Simulation summary

Task: estimate the r²SCAN result for Sn4AuNi3Y2 (No. 115).
Answer: states at the Fermi level 0.42 per eV per atom